DD-PBE0 on HSE06 geometries predicts that a Ga atom occupying a Si lattice site complexed with an O atom occupying a C lattice site in 4H-SiC (4H polytype, charge 0, spin 1/2, on the hexagonal site of Si and the quasi-cubic site of C, about C1 symmetry, nucleus: Si with 4 C at 1.84 to 1.89 Å, 3.15 Å from the atom with the most spin) has a Voronoi spin population of the atom of 0.017 electrons.